Computed values

YPt2Sn [P6_3/mmc], uniaxially strained by +3% along [1-100]
functional: r²SCAN
mean transverse strain ε_trans: -1.006 %

Sr2Rh2Co [Immm]
functional: PBEsol
calculated density: 6.929 g cm⁻³
avg. NN distance r_NN: 2.724 angstrom
unit-cell parameter a: 4.139 angstrom
lattice parameter b: 5.381 angstrom
cell length c: 9.467 angstrom
average of the 4 shortest interatomic distances from the Co site: 2.475 angstrom